Sc₆PtSe₂ (#189) (keeping the Sc₆PtTe₂ lattice) was studied in HSE06, where its calculated VBM–CBM gap equals 0.0 eV.
C₈H₂₄Cl₂AuN₄O₈ (#2) was studied in r2SCAN+rVV10, where its N(E) within ~0.4 eV of EF equals 0.060 states/eV per atom.